{"compound": "cobalt silicide (Co5Si)", "space_group": "#12", "method": "DFT (r2SCAN)", "remark": "metallic, and in good metals electrons carry most of the heat", "bulk modulus divided by modulus of rigidity": 2.10, "longitudinal elastic wave velocity (v_l) [km/s]": 6.51, "speed of sound (transverse waves) [km/s]": 3.51, "Debye sound velocity v_D [km/s]": 3.92, "θ_Debye [K]": 528, "κ_min [W m-1 K-1]": 1.5}
{"compound": "Ge1 Rh1 Sc2 Si1", "space_group": "#12", "method": "DFT (r2SCAN)", "elastic tensor component C46 [GPa]": -2.6}
{"compound": "In-Sn compound InSn2", "space_group": "#12", "method": "DFT (r2SCAN)", "ρλ along the worst axis [×10⁻¹⁶ Ω m²]": 8.79}
{"compound": "Ni7AlSb2As2", "space_group": "I4/mmm", "method": "DFT (r2SCAN)", "Fermi-level DOS projected onto Ni 3d orbitals (per eV per Ni atom)": 0.29, "Fermi-level DOS projected onto Al 3p orbitals (per eV per Al atom)": 0.099, "Fermi-level DOS projected onto Sb 5s orbitals (per eV per Sb atom)": 0.069, "Fermi-level DOS projected onto Sb 5p orbitals (per eV per Sb atom)": 0.34, "Fermi-level DOS projected onto As 4s orbitals (per eV per As atom)": 0.012, "Fermi-level DOS projected onto As 4p orbitals (per eV per As atom)": 0.28}